Simulation summary

An O atom (neighbours Zn at 2.01 Å (which has 4 O), In at 2.03 Å (4 O), In at 2.10 Å (5 O)) in amorphous mixed oxide of indium, gallium and zinc in the atomic proportions 2:1:2 (undefected host, quenched structure no. 6, broadening width 1 eV, energies corrected to reproduce the experimental peak in ZnO) was studied in r2SCAN with half a core hole (remark: not checked against measurements; a learned potential made the glass), where its absolute height of the 1st of 5 peaks in the oxygen K-edge absorption spectrum equals 1.01 Mb, its peak absorption cross section at the oxygen K edge (2nd peak out of 5) equals 0.77 Mb, its maximum cross-section of the 3rd of 5 peaks in the O K-edge absorption spectrum equals 0.95 Mb, its O K-edge XAS peak cross-section (peak 4 of 5) equals 0.52 Mb and its O K-edge XAS peak cross-section (peak 5 of 5) equals 0.53 Mb. Within r2SCAN+rVV10, the etch step (*C)2(*CH)CH → the surface without it + CH2(g) (CH2 leaving, with its neighbour's H) on diamond(100)-(2×1), with one H on each dimer atom (1.01 nm² cell) (remark: this method missed its lab check on barriers; a spin crossing wasn't calculated; for the first to leave a perfect terrace; its electronic state is in doubt; no saddle was found; other bonds change too) is found to have a forward activation energy of 10.44 eV. gaseous PtBr(CO)2 (name: bromodicarbonylplatinum) was studied in binary-encounter-Bethe (BEB) theory on G0W0 levels//ωB97X-D3(BJ) (remark: not checked against measurements), where its electron-impact TICS at 70 eV equals 16.4 Å², its electron-impact TICS at 100 eV equals 16.1 Å², its electron-impact TICS at 200 eV equals 13.1 Å², its electron-impact TICS at 500 eV equals 7.85 Å² and its electron-impact TICS at 1000 eV equals 4.81 Å². An ordered monolayer of the sulfonic acid C6H6O3S (R-SO3H → RSO3* + ½ H2, R = phenyl) on bare (111)-oriented rhodium surface (1-molecule cell, 3.22 molecules/nm²) was studied in r2SCAN+rVV10 on rev-vdW-DF2 geometries (remark: this kind of calculation missed its lab check; such changes were mostly too negative), where its work function shift ΔΦ on coating equals -2.48 eV. The reaction HBr(g) → HBr(surface, split or whole) on HBr-modified α-Al2O3(1-102) (1.6 molecules/nm² adsorbed on the bare surface) (lateral cell area of 1.22 nm²) was studied in HSE06//r2SCAN+rVV10 (remark: not checked against measurements), where its mean energy change of the reaction on going from zero to this coverage equals -1.77 eV and its mean ΔE_rxn from 0.8 nm⁻² up to this coverage equals -1.78 eV. the aqueous cleavage of the Si-O bond of Si(OSiH3)2(CH3)-OSiH3 (a cluster model of a low-k organosilicate) by H3PO4 (3 further explicit waters, etchant at 1 mol/L, associative path) was studied in LC-ωPBE-D3(BJ)/SMD//B3LYP-D4 (remark: this method missed its lab check), where its log10 of the per-bond transition state theory rate in s⁻¹ at 25 °C in 1 M etchant equals -1.9. gaseous ZrC10H27N3Si in the saturated vapor over solid Zr2(C6H15NSi)2(NMe2)4 (C6H15NSi has SMILES CC(C)(C)[Si](C)(C)[N-2]) (molecular crystal in the P21/c structure, primitive cell of 2 formula units) was studied in PBE0-D4//rev-vdW-DF2 (remark: the same calculation in rev-vdW-DF2 missed its lab check on differences between like compounds; melting and decomposition are ignored; this method overstates metal-organics' vapor pressures, on average over tenfold), where its y_i at T_sat(1 Torr) equals 3e-29. Within LDA on r2SCAN+rVV10 geometries, a free-standing (0001) film of 4 cation layers cut from hexagonal (P-3m1) La2O3 (indexed on a 3.9 × 3.9 × 6.1 Å cell, at -2% biaxial strain, bare) (remark: not checked against measurements) is found to have an E_surf (mean of both faces, relative to the equally strained crystal) of 0.88 J m-2, an energy relative to the bulk hexagonal (P-3m1) phase without strain of 348.6 meV per cation, an energy of the equally strained crystal that it was cut from relative to the bulk hexagonal (P-3m1) phase without strain of -2.9 meV per cation and an abs(E_vac(top face) − E_vac(bottom face)) of 0.00 eV. Within r2SCAN ΔSCF on r2SCAN+rVV10 geometries, an O atom (in CO; bonded to C) of reacted Fe(CO)5 (split into C4FeO4 (on Cu) and CO (on Cu)) on bare (111)-oriented copper surface (adsorbed at an areal density of 1.14/nm²) (remark: not checked against measurements; other products may be lower) is found to have a ΔE_B(O 1s) + Φ(adsorbate-free surface), relative to the average over 5 O bonded to C in gaseous Fe(CO)5 of -3.85 eV, an initial-state part of the O 1s shift (relative to O bonded to C in gaseous Fe(CO)5, a mean over 5 such atoms, after adding the adsorbate-free surface's work function) of -0.34 eV and a final-state (screening) part of the O 1s shift (relative to O bonded to C in gaseous Fe(CO)5, a mean over 5 such atoms, after adding the adsorbate-free surface's work function) of -3.51 eV. An O atom (bonded to 2 Ga and 1 Zn; 2.68 Å from the defect) at interstitial H (charge -1; as H on metal; nearest metals Ga at 1.6 Å, Ga at 2.5 Å, Zn at 2.7 Å, Ga at 2.8 Å and Zn at 3.0 Å) in amorphous GaZnO_x (Ga/Zn = 1/1) was studied in LAK on r2SCAN geometries (remark: such values missed their lab check; a learned potential made the glass; usually not the lowest form at this charge; includes a lasting rearrangement of the glass; the sign means little, as η is near 1), where its ¹⁷O quadrupolar coupling constant C_Q equals -5.26 MHz. An O atom (bonded to 3 Ga; 1.97 Å from the defect) at interstitial H (charge +1; as a hydroxyl; nearest metals Ga at 2.5 Å, Ga at 2.6 Å, Ga at 2.6 Å, Ga at 3.1 Å and Ga at 3.2 Å) in amorphous mixed oxide of indium, gallium and zinc in the atomic proportions 1:4:1 was studied in r2SCAN (remark: such values missed their lab check; a learned potential made the glass), where its ¹⁷O quadrupolar coupling constant C_Q equals 4.87 MHz and its electric-field-gradient (EFG) asymmetry η equals 0.39. Within r2SCAN, a gallium interstitial defect (Ga(i)) in bromellite (BeO) (most stable configuration on the diffusion path) (remark: not checked against measurements) is found to have a lowest principal elastic dipole moment at charge +3 and E_F = E_v (positive sign: defect expands the lattice) of 16.2 eV, a middle of the three eigenvalues of the elastic dipole P, charge state q = +3, Fermi level pinned at the VBM, P > 0 for expansion of 18.7 eV and a highest elastic dipole principal value for the defect with charge +3, Fermi level at the top of the valence band (expansion positive) of 36.4 eV. A substitutional nitrogen impurity at the oxygen site neighboring a substitutional tin impurity at the hafnium site (N(O)–Sn(Hf)) in monoclinic HfO2 (P2_1/c, monoclinic) (charge +2, spin 1/2, on the O site with 3 Hf at a mean 2.08 Å, about C1 symmetry, nucleus: O with 3 Hf at 2.05 to 2.11 Å, 2.71 Å from the atom with the most spin) was studied in HSE06, where its ¹⁷O principal hyperfine coupling constant (smallest in magnitude) equals -3.92 MHz, its ¹⁷O HFC principal value A_ii (second largest in magnitude) equals -3.99 MHz, its largest-magnitude principal value of the ¹⁷O hyperfine tensor equals -18.2 MHz and its core correction A_1c to the ¹⁷O Fermi-contact hyperfine coupling equals 3.72 MHz. an O vacancy with one H inside, in amorphous InWO (cation ratio In:W = 5:1) (E_F = E_C, 12 sampled sites capable of trapping electrons) was studied in HISS (remark: a learned potential made the glass; not checked against measurements; single trapped electrons weren't searched, and may be lower in hybrids), where its fraction of sites with stable charge state +1 equals 75 % and its fraction of sites with stable charge state -1 equals 25 %. Within r2SCAN, an In atom (bonded to 5 O; 2.04 Å from the defect) at an O vacancy with one H 2.7 Å away (charge -1; as H on metal; the missing O was bonded to 1 In and 3 Zn; the metals nearest to the vacant site are Zn at 1.6 Å, Zn at 1.8 Å, In at 2.0 Å, Zn at 2.2 Å and Zn at 3.1 Å) in amorphous mixed oxide of indium, gallium and zinc in the atomic proportions 5:1:6 (remark: not checked against measurements; a learned potential made the glass; it may ionize in a larger cell; metals trap two of the electrons, and in HSE06 such forms are almost never as stable as charge +1; without the cell's charged background, about 0.2 eV higher per unit of positive charge; with the core hole its sign may differ) is found to have an initial-state contribution to the In 1s binding energy shift from the average over In atoms in the defect-free film of 0.32 eV and an initial-state In 1s core-level shift (CLS) from the same atom's binding energy in the pristine structure of 0.11 eV. A Zn atom (neighbours O at 1.94, 1.94 and 2.03 Å; H at 1.76 Å; nearest metal In at 3.08 Å; 1.76 Å from the defect) at an O vacancy holding two H (charge +2; as one H on metal and a hydroxyl; the missing O was bonded to 2 In and 2 Zn; nearest metals Zn at 1.9 Å, In at 2.2 Å, In at 2.5 Å, Zn at 2.6 Å and Ga at 3.3 Å) in amorphous In-Ga-Zn oxide (In:Ga:Zn = 1:1:2) was studied in HSE06 ΔSCF on r2SCAN geometries (remark: not checked against measurements; a learned potential made the glass; without the cell's charged background, about 0.2 eV higher per unit of positive charge), where its ΔE_B(Zn 2p) with respect to the pristine-film Zn average equals 0.41 eV. Within r2SCAN-D4/SMD//B3LYP-D4 with no outer waters, the aqueous equilibrium [Co(NO3)2(H2O)3] + NO3⁻ ⇌ [Co(NO3)3(H2O)3]⁻ (ligand, in any protonation state: nitrate) (remark: the same calculation in ωB97M-V/SMD missed its lab check; the method's mean absolute error on like measurements is 10.1 log units) is found to have a base-10 logarithm of the binding constant K at 25 °C of -0.2. Within HSE06 on r2SCAN+rVV10 geometries, Al/Ta co-substituted Pca2₁ ZrO2 (Al on 6.25% of cation sites, Ta on 6.25% of cation sites) (epitaxial constraint: polar phase (001), biaxial strain 0%, orientation of lowest energy for this phase, 1 SQS, Zr28Al2Ta2O64) (remark: not checked against measurements) is found to have a relative energy with respect to the ferroelectric Pca2_1 film of 0.0 meV per formula unit. the sublimation Zn4(C5H9O)4(Et)4(s) → Zn4(C5H9O)4(Et)4(g) (C5H9O has SMILES [O-]CC1CCC1) (molecular crystal in the I41/a structure, primitive cell of 2 formula units) was studied in r2SCAN+rVV10//rev-vdW-DF2 (remark: the same calculation in rev-vdW-DF2 missed its lab check on differences between like compounds), where its static energy of sublimation ΔE_sub, phonons and molecular vibrations excluded equals 204.7 kJ mol⁻¹ and its molar sublimation enthalpy Δ_subH_m(298 K) equals 201.2 kJ mol⁻¹. Within r2SCAN+rVV10, layered hexagonal (held flat) AlN with Mg on 12.5% of the cation sites and Hf on 12.5% of the cation sites, with the dopants confined to every second basal plane (Al36Mg6Hf6N48 supercell, cell shape and volume relaxed to zero stress) is found to have a N effective coordination number of 4.6 and a d_mean(N), bond length of 1.992 Å. Within rev-vdW-DF2//r2SCAN+rVV10, the etch reaction MnCl2(s) + 2 C2H6(g) → Mn(C2H5)2(g) + 2 HCl(g) of MnCl2 (bulk) (R-3m) (remark: only r2SCAN+rVV10 has a lab check's verdict) is found to have a ΔE_overall per atom removed of 6.37 eV. Within HSE06, an O monovacancy near the interface of ZnO(11-20) capped with amorphous Al2O3 (interface 1, depth 3.1 Å into a-Al2O3, 4 aluminum neighbors) (remark: one site in one model; shallow levels aren't counted; a lower structure may be missing) is found to have a stable charge state q for E_F anywhere in the ZnO band gap of 2 e. Within optB86b-vdW, monolayer WS2 on a polar monolayer of α-In2Se3-type Ga2S3 (2×2 on √3×√3 cells, rotated by 30°, the polar layer strained to fit, the polar layer's dipole towards WS2, which lies on its fourfold side) (remark: not checked against measurements; this method probably binds layers somewhat too strongly) is found to have an interlayer binding energy of 18.29 meV/Å^2. An O atom (bonded to 3 In and 1 Zn; 3.36 Å from the defect) at interstitial H (charge +1; as a hydroxyl; nearest metals In at 2.5 Å, In at 2.6 Å, In at 2.7 Å, In at 2.8 Å and Zn at 2.9 Å) in amorphous InZnO_x (In/Zn = 5/1) was studied in HSE06 on r2SCAN geometries (remark: such values missed their lab check; a learned potential made the glass), where its ¹⁷O quadrupolar coupling constant C_Q equals 4.07 MHz.